silver gold zinc chloride (AgAuZnCl$_{4}$) (I$\bar{4}$) / hybrid DFT (HSE06) (remark: doubtful: it includes the strain energy of another functional's geometry) / ΔE$_{mix}$ vs. I$\bar{4}$2m Ag$_{2}$ZnCl$_{4}$ and I$\bar{4}$2m Au$_{2}$ZnCl$_{4}$: 0.075 meV/atom